[r²SCAN] Y4Pt3Cu (space group Pm): calculated band gap with spin-orbit coupling = 0.00 eV
[r²SCAN+U+rVV10] dittmarite-type NH4MnPO4·H2O: mean spins with what they induce (Mn) = 5 μB